Cr (110) on top of ruthenium diboride-structured RuB<sub>2</sub> (210); r2SCAN+rVV10; spacing: 1.24 Å
Fe (110) on top of SiO<sub>2</sub> (001) (α-cristobalite type); r2SCAN+rVV10; spacing: 1.63 Å